Bi4Se4I3Cl [Pm] | DFT-r2SCAN (remark: doubtful: the cell and its end members may not have kept one structure) | energy relative to the composition-weighted average of BiSeI and BiSeCl in their Pnma forms: 8.333 meV per atom